Within RPBE//rev-vdW-DF2, the elementary step CH3NH2* + * → CH3NH* + H* on tetragonal MoSi2(112) with Si termination is found to have an energy barrier for the surface reaction from the adsorbed initial state of 1.00 eV and an apparent activation energy relative to the gas-phase reactant of 0.27 eV.

Within rev-vdW-DF2, the bond-breaking step CH2C(O)CHC(CH2)O* → CH2C(O)CHC(CH)O* + H* on oxygen-precovered ruthenium (0001), 3.9 O nm⁻² (slab area 1.02 × 10⁻¹⁴ cm² per cell) (remark: this method missed its lab check on clean surfaces' barriers; the layer rearranges into a higher form than its reference, and a lower one may exist) is found to have an energy barrier for the surface reaction from the adsorbed initial state of 1.33 eV, a reverse activation energy relative to the separately adsorbed products of 0.28 eV and a transition-state energy relative to that on the clean surface, both referenced to the gas phase of 0.80 eV.

Within rev-vdW-DF2, the reaction CH2C(O)CHCHCH* → CH2C(O)CHCCH* + H* on Mo(110) (remark: this method missed its lab check) is found to have an energy barrier for the surface reaction from the adsorbed initial state of 0.59 eV.

the bond-breaking step CH2C(O)CHC(CH2)O* → CH2C(O)CHC(CH)O* + H* on nitrogen-precovered rhodium (111), 4.0 N nm⁻² (slab area 1.01 × 10⁻¹⁴ cm² per cell) was studied in optB88-vdW//rev-vdW-DF2 (remark: the same calculation in rev-vdW-DF2 missed its lab check on clean surfaces' barriers), where its energy barrier for the surface reaction from the adsorbed initial state equals 1.34 eV, its reverse activation energy relative to the separately adsorbed products equals 0.37 eV and its transition-state energy relative to that on the clean surface, both referenced to the gas phase equals 0.39 eV.

the reaction Al(iPr-amd)(C2H5)2* → Al(C2H5)2* + iPr-amd* on Al/Ni-terminated NiAl(110) (iPr-amd: N,N'-diisopropylacetamidinate) was studied in RPBE//rev-vdW-DF2 (remark: a much lower path may exist; DFT didn't follow the whole path; the reactant is unbound in this method, so this means little), where its energy barrier for the surface reaction from the adsorbed initial state equals 2.28 eV.

the reaction CH2CHC* → CHCHC* + H* on N-terminated ε-TaN(10-11) was studied in RPBE//rev-vdW-DF2, where its energy barrier for the surface reaction from the adsorbed initial state equals 1.07 eV.

the reaction CH2N* → CH2* + N* on Al-terminated Al3Ti(110) was studied in r²SCAN+rVV10//rev-vdW-DF2 (remark: the same calculation in rev-vdW-DF2 missed its lab check), where its energy barrier for the surface reaction from the adsorbed initial state equals 1.17 eV.

Within rev-vdW-DF2, the reaction CH* → C* + H* on Si-terminated Mo5Si3(110) (remark: this method missed its lab check) is found to have an energy barrier for the surface reaction from the adsorbed initial state of 1.54 eV.

the surface reaction Mo(NH3)I(ads) → Mo(NH3)(ads) + I(ads) on the Mo/N-terminated (001) plane of β-Mo2N was studied in RPBE//rev-vdW-DF2, where its energy barrier for the surface reaction from the adsorbed initial state equals 0.04 eV.

the reaction Ru(cyclo[C(CHCH3)CHCHCHCH])* → Ru* + cyclo[C(CHCH3)CHCHCHCH]* on Al-terminated RuAl(100) precovered with 7.4 Al per nm² (slab area 1.07 × 10⁻¹⁴ cm² per cell) was studied in optB88-vdW//rev-vdW-DF2 (remark: the same calculation in rev-vdW-DF2 missed its lab check on clean surfaces' barriers; a lower path, on which other bonds change too, may exist; only an estimate, as no saddle converged), where its energy barrier for the surface reaction from the adsorbed initial state equals 1.92 eV.

splitting of chemisorbed CH3CHCHC(CH3)O into adsorbed CH3CCHC(CH3)O and a hydrogen adatom on Si-terminated CoSi2(111) was studied in r²SCAN+rVV10//rev-vdW-DF2 (remark: the same calculation in rev-vdW-DF2 missed its lab check), where its energy barrier for the surface reaction from the adsorbed initial state equals 0.62 eV and its apparent activation energy relative to the gas-phase reactant equals -1.45 eV.

the reaction Co(C2H5)Cl* → CoCl* + C2H5* on Co(0001) was studied in optB88-vdW//rev-vdW-DF2 (remark: the same calculation in rev-vdW-DF2 missed its lab check), where its energy barrier for the surface reaction from the adsorbed initial state equals 0.50 eV.

Within RPBE//rev-vdW-DF2, the reaction SiFI* → SiF* + I* on Si-terminated PtSi(011) (axes b < a < c) is found to have an energy barrier for the surface reaction from the adsorbed initial state of 0.08 eV.

Within r²SCAN+rVV10//rev-vdW-DF2, the reaction AlH(Cp)* → Al(Cp)* + H* on Al-terminated Al3Ta(110) (remark: the same calculation in rev-vdW-DF2 missed its lab check; the saddle is mainly another motion than the bond's breaking; the top lies below the separated reactants or products) is found to have an energy barrier for the surface reaction from the adsorbed initial state of 0.44 eV.

Within rev-vdW-DF2, breakdown of SiCl2CH3 already adsorbed on nickel (111) into CH3* and SiCl2* (remark: this method missed its lab check) is found to have an energy barrier for the surface reaction from the adsorbed initial state of 0.75 eV.

Within optB88-vdW//rev-vdW-DF2, *CH3 → *CH2 + *H on theta-CuAl2(001) (Al-terminated) (remark: the same calculation in rev-vdW-DF2 missed its lab check) is found to have an energy barrier for the surface reaction from the adsorbed initial state of 1.52 eV.

the reaction Ir(acac)3* → Ir(acac)2* + acac* on Al/Ir-terminated IrAl(110) (acac: acetylacetonate) was studied in RPBE//rev-vdW-DF2 (remark: DFT didn't follow the whole path; the reactant is unbound in this method, so this means little), where its energy barrier for the surface reaction from the adsorbed initial state equals 1.09 eV.

Within r²SCAN+rVV10//rev-vdW-DF2, the reaction Sc(Me-amd)* → Sc(CH3NC(CH3)NCH2)* + H* on Al/Sc-terminated Al3Sc(111) (Me-amd: N,N'-dimethylacetamidinate) (remark: the same calculation in rev-vdW-DF2 missed its lab check) is found to have an energy barrier for the surface reaction from the adsorbed initial state of 1.09 eV.

the surface reaction RhCl(PF3)* → Rh(PF3)* + Cl* on the Si-terminated MnP-type RhSi(011) surface (axes b < a < c) was studied in optB88-vdW//rev-vdW-DF2 (remark: the same calculation in rev-vdW-DF2 missed its lab check), where its energy barrier for the surface reaction from the adsorbed initial state equals 0.30 eV.

breakdown of CF3C(O)O already adsorbed on iridium (211) into CF3* and CO2* was studied in rev-vdW-DF2 (remark: this method missed its lab check), where its energy barrier for the surface reaction from the adsorbed initial state equals 2.11 eV.

Within RPBE//rev-vdW-DF2, the loss of F from Al(CH3CH(CH2)CH3)2F* to form Al(CH3CH(CH2)CH3)2* + F* on the Al-terminated (110) facet of γ-phase TiAl is found to have an energy barrier for the surface reaction from the adsorbed initial state of 0.52 eV and an apparent activation energy relative to the gas-phase reactant of 0.14 eV.

H transfer from adsorbed CH3 to the Si/Ti-terminated C54-TiSi2(131) surface (unit cell with a < b < c) to give CH2* and H* was studied in optB88-vdW//rev-vdW-DF2 (remark: the same calculation in rev-vdW-DF2 missed its lab check), where its energy barrier for the surface reaction from the adsorbed initial state equals 0.83 eV.

Within optB88-vdW//rev-vdW-DF2, the reaction CoCp2* → Co(cyclo[CCHCHCHCH])(Cp)* + H* on Al/Co-terminated CoAl(110) (remark: the same calculation in rev-vdW-DF2 missed its lab check; the program warned about an electronic state) is found to have an energy barrier for the surface reaction from the adsorbed initial state of 0.09 eV.

Within r²SCAN+rVV10//rev-vdW-DF2, Ti(NH)F4* → Ti(NH)F3* + F* on N/Ti-terminated TiN(100) (remark: the same calculation in rev-vdW-DF2 missed its lab check) is found to have an energy barrier for the surface reaction from the adsorbed initial state of 1.33 eV.